DFT results

We ran MACE-MPA-0+D3(BJ) (machine-learned potential) on monoclinic Na4AuI2Cl (space group P2/m) and found that its Hill-averaged shear modulus GH is 10.25 GPa, its modulus of elasticity (Hill average) is 26.26 GPa, its VRH Poisson's ratio is 0.281, its polycrystalline longitudinal sound velocity is 2.807 km s⁻¹, its transverse elastic wave velocity in the polycrystal is 1.550 km s⁻¹ and its Debye temperature from elastic constants is 169.1 K.